compound & space group & system & method & remark & substitution energy E_sub [eV] \\
\hline
CuSbTe & P2₁3 & Cl(Te), substituted fraction x = 1/8 & r²SCAN & - & -0.4 \\
TiNiAl₅ & R3m & Zr(Ti), substituted fraction x = 1/4 & LDA & doubtful: it includes the strain energy of another functional's geometry & 0.2 \\
Sr₅Sn₃ & Fmmm & Si(Sn) (8-fold site), substituted fraction x = 1/12 & PBEsol+D3(BJ) & doubtful: it includes the strain energy of another functional's geometry & 1.2 \\
NbSnS₃Se & P3m1 & Pb(Sn) (next to 6 S), substituted fraction x = 1/6 & BEEF-vdW & doubtful: it includes the strain energy of another functional's geometry & 1.5 \\
ordered GeS₀.₂₅Se₀.₇₅ & Pm & I(S) (site 1 of 2), substituted fraction x = 1/4 & mBEEF & doubtful: it includes the strain energy of another functional's geometry & 1.4 \\
Sc₂Ni₄GaGe₃ & P4̄m2 & Zn(Ga), substituted fraction x = 1/4 & r²SCAN+rVV10 & - & 0.5 \\
ordered In₀.₆Ga₀.₄As₀.₄Sb₀.₆ & R3m & Te(As) (next to 4 In), substituted fraction x = 1/8 & GGA-PBEsol & doubtful & 0.2 \\
AgNCO & P21/m & Br substituting for O, 1 in 8 & LDA & doubtful: it includes the strain energy of another functional's geometry & 0.8 \\
InAu₂Bi & Pmmn & Cd(In), substituted fraction x = 1/8 & vdW-DF-C09 & doubtful: it includes the strain energy of another functional's geometry & 0.3 \\
Mg3N2 & Ia-3 & Mn substituting for Mg, 1 in 24 & MS-PBEl & doubtful: it includes the strain energy of another functional's geometry & 1.1 \\
ordered Nb₂In₀.₅Ga₀.₅B & P6̄m2 & Pb(In), substituted fraction x = 1/4 & r²SCAN+rVV10 & - & 0.3 \\
Y₂IrSi₂ & C2/m & Mn(Ir), substituted fraction x = 1/6 & LDA & doubtful: it includes the strain energy of another functional's geometry & 1.5 \\
Sr₂LaInTe₄ & P2/m & I(Te) (next to 2 In, 1 La and 3 Sr), substituted fraction x = 1/16 & GGA-PBEsol & - & -0.3 \\
NaP₂SbS₆ & P2₁ & Ge(P) (site 1 of 2), substituted fraction x = 1/8 & GGA-PBEsol & - & 1.1 \\
LiCoSO₄F & P1̄ & Fe(Co) (site 1 of 2), substituted fraction x = 1/4 & r²SCAN & - & -0.4 \\
Y₃Sc₅N₈ & Cm & S(N) (site 4 of 8), substituted fraction x = 1/16 & LDA & doubtful: it includes the strain energy of another functional's geometry & 1.0 \\
FrKAg2Te2 & P-3m1 & S substituting for Te, 1 in 8 & BEEF-vdW & doubtful: it includes the strain energy of another functional's geometry & 0.1 \\
D022 TiAl₃ & - & Sn(Ti), substituted fraction x = 1/9 & r²SCAN-L & doubtful: it includes the strain energy of another functional's geometry & 3.5 \\
Cu₂ZnGeTe₄ & I4̄ & Ga(Ge), substituted fraction x = 1/5 & PET-OMAD-S (machine-learned potential) & - & -0.7 \\
cubic Sc₂O₃ & - & Si(O), substituted fraction x = 1/24 & GGA-PBEsol & - & 9.0 \\
BaSrAgSb & F4̄3m & Pb(Sb), substituted fraction x = 1/8 & GGA-PBEsol & doubtful & 1.0 \\
KSrNb2O6 & Cmmm & Se substituting for O (site 2 of 2), 1 in 18 & GGA-PBEsol & - & 5.6 \\
Hf₂Zr₃C₂N₃ & R3m & F(C) (next to 3 Hf and 3 Zr), substituted fraction x = 1/8 & r²SCAN & doubtful & -1.6 \\
Sr2AgGa & Amm2 & Ba substituting for Sr (next to 4 Ag and 3 Ga), 1 in 12 & PET-OMat-S (machine-learned potential) & - & 0.1 \\